{"compound": "Sn3Ge8Si3", "space_group": "Cm", "system": "Ga_Ge defect (site 5 of 8), 1 of 16 replaced", "method": "optB88-vdW", "density of states within about 0.4 eV of the Fermi level [states/eV per atom]": 0.135}
{"compound": "KNa2P", "space_group": "Fm-3m", "method": "r2SCAN", "hole mass (harmonic mean over directions) [m_e]": 0.428}